First-principles data

r2SCAN predicts that Sc$_2$Pt$_2$Sn (P4/mbm) has a zz component of the Pt electric-field-gradient tensor in its principal axis system of 26.4 ×10²¹ V/m² and a η of the EFG at Pt of 0.57.
r2SCAN predicts that K$_2$Mg(CO$_3$)$_2$ (R$\bar{3}$m) (for T = 300 K) has a lattice thermal conductivity along the a axis of 4.0 W/m-K, a κ$_L$ along b of 4.0 W/m-K and a κ$_{ph}$ ∥ c of 2.5 W/m-K.
r2SCAN with HSE06 band edges predicts that a Mn-for-Mg substitution in ordered MgGe$_{0.5}$Si$_{0.5}$N$_2$ (Pmn2$_1$) (in the growth environment that most promotes this defect) has a formation energy at the VBM for charge state +3 of -0.63 eV and a formation energy at the VBM for charge state +1 of -0.36 eV.
r2SCAN+rVV10 with HSE06 band edges predicts that a Bi self-interstitial in beta-KBiS$_2$ (in the growth environment that most promotes this defect) (remark: further charges may be stable) has a defect formation energy at mid-gap of 2.09 eV.
r2SCAN shifted to the HSE06 gap gives Na$_2$CuP (Cmcm) a 589 nm refractive index of 3.10.
r2SCAN predicts that Y$_3$RhIr$_2$In$_2$Sn (Amm2) has a zz component of the Sn electric-field-gradient tensor in its principal axis system of 0.70 ×10²¹ V/m² and a η of the EFG at Sn of 0.50.
r2SCAN with HSE06 band edges gives Co on Sb's site in Ca2Sb2O7 (Imma) (site 4d at 0.25 0.25 0.75, in the growth that favours it most) (remark: further charges may be stable) a defect formation energy at mid-gap of 1.37 eV.
r2SCAN + spin-orbit coupling gives Ni$_2$RhAu (P4/mmm) an anisotropy constant K of 0.71 MJ/m³, an E$_{MAE}$ of 0.079 meV per magnetic atom, an anisotropy field of 3.2 T, a dimensionless magnetic hardness (κ) of 1.69 and a theoretical limit of the magnetic energy product (BH)_max of 63 kJ/m³.
r2SCAN+rVV10 predicts that Fr$_3$Rb$_2$AuSb$_2$ (R$\bar{3}$m) has a zz component of the Au electric-field-gradient tensor in its principal axis system of -51.1 ×10²¹ V/m² and a η of the EFG at Au of 0.00.
HSE06 predicts that a Ge-for-P substitution in B$_6$P (R$\bar{3}$m) has a charge-state transition level (0/-) referenced to the VBM of 0.66 eV and a charge-state transition level (0/-) under the CBM of 2.55 eV.
r2SCAN+U gives Ca2CoRuO6 (P-1) a calculated E$_{gap}$ of 1.0 eV.
r2SCAN+rVV10 gives 193Ir Mössbauer spectroscopy of PdIrTe$_4$ (P2/m) an Ir quadrupole splitting of 1.48 mm/s, a zz component of the Ir electric-field-gradient tensor in its principal axis system of 9.55 ×10²¹ V/m² and a η of the EFG at Ir of 0.17.
r2SCAN+U predicts that Y3CoO6 (Cmc21) has an E above hull of 33 meV atom⁻¹.
r2SCAN + spin-orbit coupling gives ScCo$_4$Ge$_2$ (P4$_2$/mnm) an anisotropy constant K of 1.56 MJ/m³, an E$_{MAE}$ of 0.23 meV per magnetic atom, an anisotropy field of 5.0 T, a dimensionless magnetic hardness (κ) of 1.79 and a theoretical limit of the magnetic energy product (BH)_max of 122 kJ/m³.
r2SCAN predicts that Ag$_3$AuSn$_6$ (P2$_1$/c) has a zz component of the Au electric-field-gradient tensor in its principal axis system of 5.32 ×10²¹ V/m², a η of the EFG at Au of 0.55, an Au quadrupolar coupling constant C$_Q$ (absolute value) of 70.4 MHz and a highest-frequency Au NQR line of 36.9 MHz.
r2SCAN predicts that PbAuAsO$_4$ (P2/c) has a zz component of the Au electric-field-gradient tensor in its principal axis system of -29.4 ×10²¹ V/m², a η of the EFG at Au of 0.93, an Au quadrupolar coupling constant C$_Q$ (absolute value) of 389 MHz and a highest-frequency Au NQR line of 221 MHz.